According to r2SCAN, the Al_{Ge}-Y_{Ge} associate in hexagonal germanium dioxide (remark: Al_Ge–Y_Ge can rearrange into a lower defect; the host may rearrange around Al_Ge–Y_Ge(+2)) has a (2+/0) defect level above the top of the valence band of -0.45 eV.
According to r2SCAN, the (1 1 2) facet of La₂IrPd₃Ga₄ intermetallic (P4̄m2) (PdGa-terminated, with La₂IrPdGa₂ beneath) has a direction-averaged surface stress (tensile positive) of 1.3 N/m.
According to HSE06, the (1 5 0) facet of ordered PbZr₀.₂Ti₀.₈O₃ (Cmm2) (Pb₅O₅-terminated, with ZrTi₄O₁₀ beneath, from the bulk band edges) has an electron affinity of 1.98 eV.
According to r2SCAN, a single B ↔ Zr site swap in AlB2-type zirconium diboride (charge: 0) has a formation energy of a pair of neighbouring anti-site defects of 14.34 eV.
According to r2SCAN, the As_{Si}-Cᵢ associate in c-silicon has a binding energy of the complex ((As_{Si}-Cᵢ)¹⁺ formed from As_{Si}¹⁺ + Cᵢ⁰, positive means attraction) of 0.20 eV and a binding energy of the complex ((As_{Si}-Cᵢ)⁰ formed from As_{Si}¹⁺ + Cᵢ¹⁻, positive means attraction) of 0.46 eV.
At the r2SCAN with HSE06 band edges level, the point defect Fᵢ in CsBiF₆ (cesium hexafluorobismuthate) (R3̄) shows a (1+/0) defect level above the top of the valence band of 1.46 eV, a (1+/0) defect level below the bottom of the conduction band of 3.93 eV, a (0/1-) defect level above the top of the valence band of 3.23 eV and a (0/1-) defect level below the bottom of the conduction band of 2.17 eV.
At the r2SCAN with HSE06 band edges level, the point defect Pm_{Y} in yttrium copper tungsten oxide (YCuW₂O₈) (P1̄) (optimal growth conditions for forming the defect) shows an E_form at the VBM (q = 0) of 0.17 eV.
According to HSE06, the S_{O}-W_{Hf} associate in monoclinic hafnium oxide (P2₁/c) (remark: S_O–W_Hf(+6) may not be converged; the host may rearrange around S_O–W_Hf(+6); a level of S_O–W_Hf may be missing) has a binding energy of the complex ((S_{O}-W_{Hf})⁶⁺ formed from S_{O}⁴⁺ + W_{Hf}²⁺, positive means attraction) of -1.33 eV.
At the HSE06 level, the point defect Liᵢ in Bi₂P₄O₁₃ (C2/c) shows a (1+/0) defect level above the top of the valence band of 4.74 eV and a (1+/0) defect level below the bottom of the conduction band of 1.59 eV.
At the r2SCAN level, the (101̄1) facet of bismuth ruthenium oxide (BiRu₂O₆) (P3̄1m) (O-terminated, with O and Ru beneath) shows an O surface-atom displacement along the outward normal, referenced to the slab center of -0.12 Å.
According to HSE06, the (0001) facet of lanthanum molybdenum oxide (La₆MoO₁₂) (R3̄) (terminated by 3 O, with 3 O and 3 La beneath, from the bulk band edges) has an electron affinity of 2.64 eV.
At the r2SCAN level, a random alloy of Ti2Sc2Co4Ge7 (I4/mmm) shows an average magnitude of the local Co spin moment (atomic spheres) of 0.11 μB.
At the r2SCAN level, the V_{O}-V_{Si} associate in zircon (ZrSiO₄) (remark: the host may rearrange around v_O–v_Si(+1); v_O–v_Si can rearrange into a lower defect; the host may rearrange around v_Si(-1); v_Si can rearrange into a lower defect) shows a binding energy of the complex ((V_{O}-V_{Si})¹⁺ formed from V_{O}²⁺ + V_{Si}¹⁻, positive means attraction) of 4.18 eV.
According to HSE06, the (1 1 1̄) facet of SrSiS₃ (C2/m) (S-terminated, with S and SiS beneath, from the bulk band edges) has an electron affinity of 3.05 eV.
At the r2SCAN with HSE06 band edges level, the point defect Fe_{Zn} in ordered ZnSiSb₀.₅As₁.₅ (C2) shows a (1+/0) defect level above the top of the valence band of 0.08 eV, a (1+/0) defect level below the bottom of the conduction band of 1.30 eV, a (0/1-) defect level above the top of the valence band of 0.94 eV and a (0/1-) defect level below the bottom of the conduction band of 0.44 eV.
According to r2SCAN+rVV10 with HSE06 band edges, the point defect N_{S} in Mg₃Se₂S (Cc) (remark: further charges may be stable) has a (0/1-) defect level above the top of the valence band of 1.23 eV and a (0/1-) defect level below the bottom of the conduction band of 2.62 eV.
According to r2SCAN with HSE06 band edges, the point defect Hᵢ in CsLiCN₂ (P2/c) (optimal growth conditions for forming the defect) has a defect formation enthalpy with the Fermi energy at midgap of 1.74 eV.
At the r2SCAN with HSE06 band edges level, vanadium on the Mo site in scheelite-type barium molybdate shows a no. of unpaired electrons for defect charge +2 of 1, a no. of unpaired electrons for defect charge +1 of 0.00, a no. of unpaired electrons for defect charge 0 of 1 and a no. of unpaired electrons for defect charge -1 of 0.00.
At the r2SCAN level, the (1 1 0) facet of LaNi₄Sn intermetallic (Cmmm) (terminated by half a plane of Ni, with LaNi beneath) shows a work function φ of 3.59 eV.
At the r2SCAN with HSE06 band edges level, the point defect Hᵢ in Cu₂ZnSiSe₄ (copper zinc silicon selenide) (Pmn2₁) shows a (1+/1-) defect level above the top of the valence band of 0.67 eV and a (1+/1-) defect level below the bottom of the conduction band of 1.00 eV.
According to r2SCAN, the (0 1 0) facet of hafnium iron silicide (HfFeSi₂) (Immm) (Si-terminated, with Hf₂Fe₃ beneath and, on the other side, HfSi₄-terminated, with Si beneath) has a γ_avg of 2.16 J m-2 and an azimuthally averaged mean surface stress (tensile > 0) of 2.7 N/m.
According to r2SCAN with HSE06 band edges, the point defect Li_{Zn} in Ba₃ZnON₂ (P4/mmm) has a (0/1-) defect level above the top of the valence band of 0.00 eV and a (0/1-) defect level below the bottom of the conduction band of 1.29 eV.
According to r2SCAN with HSE06 band edges, Cu on Nd's site in NdCuS2 (P21/c) (in the growth that favours it most) (remark: further charges may be stable) has a defect formation enthalpy with the Fermi energy at midgap of 1.10 eV.
At the r2SCAN with HSE06 band edges level, the point defect Mg_{In} in silver zinc indium sulfide (AgZn₃InS₅) (P1) (on the 1a site, fractional coordinates 0.5, 0.74, 0.2) (remark: further charges may be stable) shows a no. of unpaired electrons for defect charge 0 of 1 and a no. of unpaired electrons for defect charge -1 of 0.00.